GdTaSi [P4/nmm, No. 129] by r2SCAN -> interband ε2 (3 eV) 17, interband ε2 (5 eV) 8.0